Calculated properties

1. GaZnAgSe3 (No. 8): strained cells' stresses (r2SCAN+rVV10) AMSET input longitudinal modulus 91 GPa